DFT results

According to ωB97X-D3(BJ), gaseous ZrCl4(OH2)⁻ (doublet, anion of: aquatetrachlorozirconium) has a maximum bond angle θ(Cl-Zr-O) of 169 deg.